formula  symmetry  system  functional  remark  result  experiment
LaPtI  P-3m1  sheet, 2 layers  HISS  -  IP 5.42 eV  -
Sc<sub>8</sub>C<sub>2</sub>O (110) surface  C2/m, no. 12  slab thickness = 16.8 Å  HSEsol  -  vacuum work function 3.05 eV  -
Ti2AlC  R3m  (11-20) surface, 9.1 Å film  HSE06  -  DOS within ~0.2 eV of E<sub>F</sub> 0.495 states/eV per atom  -
Rh<sub>5</sub>FeTi<sub>2</sub>B<sub>2</sub>  P4/mbm, no. 127  neutral Rh-site vacancy (V<sub>Rh</sub>) (4-fold site), vs. pure elements, 40 atoms/cell  mBEEF  doubtful: it includes the strain energy of another functional's geometry  defect formation enthalpy ΔH<sub>f</sub> 2.16 eV  -
CsICl<sub>6</sub>  R-3m, no. 166  neutral I-site vacancy (V<sub>I</sub>), 32-atom simulation cell  PBEsol  doubtful: the cell's symmetry or starting geometry may have kept it from a lower structure  net μ<sub>spin</sub> per cell 5 Bohr magnetons; highest spin moment of any atom 0.731 Bohr magnetons  -
AlV<sub>8</sub>Ge<sub>2</sub>  C2/m, no. 12  -  HSE06  -  DOS within ~0.4 eV of E<sub>F</sub> 0.471 states/eV per atom  -
TaSn2S3Se3  P3m1  As substituting for Se (site 1 of 3), 1 in 12  r²SCAN+D3(BJ)  -  substitutional energy 1.63 eV  -
ScRbS<sub>2</sub>O<sub>8</sub>  P-3, no. 147  neutral interstitial H (H<sub>i</sub>), 36-atom simulation cell  r²SCAN+rVV10  -  net μ<sub>spin</sub> per cell 1 Bohr magnetons; highest spin moment of any atom 0.818 Bohr magnetons  -
HfZrS2Se2  P21/m  sheet, 1 layer  r²SCAN+D3(BJ)  -  E<sub>vac</sub> − E<sub>CBM</sub> 5.12 eV  -
SnMgF<sub>6</sub> (11-20) surface  R-3, no. 148  slab thickness = 8.0 Å  HSE12  -  E<sub>vac</sub> − E<sub>CBM</sub> 3.79 eV  -
Cr<sub>2</sub>WTa  Fm-3m, no. 225  Fe replacing Cr (Fe<sub>Cr</sub>), sublattice concentration 1/16  HSE06  -  DOS within ~0.4 eV of E<sub>F</sub> 0.499 states/eV per atom  -
Al<sub>2</sub>TeSe  P3m1, no. 156  Ge replacing Al (Ge<sub>Al</sub>) (site 2 of 4), sublattice concentration 1/16  mBJ  doubtful: the moment doesn't fit the electron count, so bands are partly filled on this k-mesh  net μ<sub>spin</sub> per cell 0.556 Bohr magnetons; highest spin moment of any atom 0.130 Bohr magnetons  -
SnNb<sub>14</sub>Ta  P4/mmm, no. 123  neutral Nb-site vacancy (V<sub>Nb</sub>) (site 4 of 5), 32-atom simulation cell  PBEsol  -  DOS within ~0.4 eV of E<sub>F</sub> 1.062 states/eV per atom  -
ZnSr<sub>2</sub>Ge<sub>2</sub>OS<sub>6</sub>  P-42<sub>1</sub>m, no. 113  N replacing S (N<sub>S</sub>) (next to 1 Ge), sublattice concentration 1/12  DD-r²SCANH  -  calculated max. energy gap near E<sub>F</sub> 3.300 eV; calculated energy of the lowest unoccupied state relative to the highest occupied state 3.300 eV; net μ<sub>spin</sub> per cell 1 Bohr magnetons; highest spin moment of any atom 0.584 Bohr magnetons  undoped ZnSr2Ge2OS6 (tetragonal, P-421m): band gap 3.3 eV
SnAl<sub>4</sub>SiSe<sub>2</sub>  I-4, no. 82  -  WC  -  formation energy per atom -0.25 eV per atom  -
Al<sub>7</sub>Zn<sub>4</sub>Y<sub>3</sub>  C2/m, no. 12  Mg replacing Zn (Mg<sub>Zn</sub>) (9-fold site), sublattice concentration 1/12  r²SCAN  -  lattice constant a 15.88 Å; length of lattice vector b 4.207 Å; unit cell dimension c 9.872 Å; ⟨d⟩ from the doped site to its 9 NNs 2.892 Å; ΔV/V (per-atom volumes) 1.288 %  -
V<sub>3</sub>WSeTe<sub>7</sub>  Cm, no. 8  neutral interstitial O (O<sub>i</sub>), 36-atom simulation cell  r²SCAN+rVV10  -  displacement d<sub>max</sub> of the most displaced host atom 0.231 Å  -
Hf4ZrTiN6  P-1  C substituting for N (next to 6 Hf), 1 in 12  r²SCAN  -  lattice constant a 3.193 Å; length of lattice vector b 5.527 Å; unit cell dimension c 8.412 Å; ⟨d⟩ from the doped site to its 6 NNs 2.255 Å; ΔV/V (per-atom volumes) 0.641 %  -
ZnPtBa  P6<sub>3</sub>/mmc, no. 194  neutral Pt-site vacancy (V<sub>Pt</sub>), 24-atom simulation cell  r²SCAN  -  average outward relaxation of the first-neighbor shell around the defect 0.155 Å; displacement d<sub>max</sub> of the most displaced host atom 0.155 Å  -
B1 NpSb  -  -  PBEsol+D3(BJ)-ATM  -  DOS within ~0.2 eV of E<sub>F</sub> 4.215 states/eV per atom; mean Fermi velocity ⟨v<sub>F</sub>⟩ 0.651 10⁵ m/s; spin polarisation near the Fermi level 96.50 %; highest spin moment of any atom 3.600 Bohr magnetons  ordered moment 2.5 μB (NaCl type, for Np)
TlF3  Pnma  -  PBEsol  -  calculated electronic band gap 1.40 eV  -
Cu<sub>5</sub>Pt<sub>6</sub>Sb (001) surface  Immm, no. 71  slab thickness = 17.8 Å  r²SCAN  -  surface energy 2.07 J m⁻²  -
Bi<sub>2</sub>ZnZr<sub>3</sub>Hf<sub>3</sub>  P31m, no. 157  Si replacing Bi (Si<sub>Bi</sub>), sublattice concentration 1/12  PBEsol  -  substitutional energy -0.72 eV  -
Sn<sub>3</sub>Au<sub>3</sub>Sr (001) surface  Pmmn, no. 59  slab thickness = 9.5 Å  SOGGA  -  vacuum work function 4.30 eV  -
Fe<sub>3</sub>Sc<sub>2</sub>Si (10-10) surface  P6<sub>3</sub>/mmc, no. 194  slab thickness = 12.7 Å  PBEsol  -  calculated electronic band gap 0.00 eV  -
HfWS<sub>4</sub>  C2/m, no. 12  -  r²SCAN+rVV10  -  volume 19.8 Å3/atom  -
InAu<sub>6</sub>Cu<sub>2</sub>  Immm, no. 71  -  PBEsol  doubtful: the cell and its end members may not have kept one structure  ΔE<sub>mix</sub> vs. I4/mmm Cu<sub>8</sub>In and I4/mmm Au<sub>8</sub>In -17.09 meV atom⁻¹  -
PdNi3Ga3Al  R3  neutral Pd-on-Al antisite, 32-atom cell, from the pure elements  PBEsol  -  defect formation enthalpy ΔH<sub>f</sub> 1.65 eV  -
Ag<sub>6</sub>La<sub>2</sub>Ca (10-10) surface  P6/mmm, no. 191  slab thickness = 14.3 Å  HSE06  -  vacuum work function 3.36 eV  -
In<sub>2</sub>CuAu<sub>6</sub> (100) surface  P4<sub>2</sub>/mnm, no. 136  slab thickness = 8.8 Å  r²SCAN  -  mean NN distance 2.681 Å; film thickness t from the outermost nuclear positions 7.882 Å; minimum nearest-neighbour distance 2.547 Å  -
W<sub>3</sub>Ta<sub>4</sub>Ti<sub>4</sub> (110) surface  C2/m, no. 12  slab thickness = 4.5 Å  r²SCAN  -  surface energy 2.65 J m⁻²  -
RuW<sub>8</sub> (110) surface  I4/mmm, no. 139  slab thickness = 13.3 Å  HSE06  doubtful: it includes the strain energy of another functional's geometry  surface energy 3.81 J m⁻²  -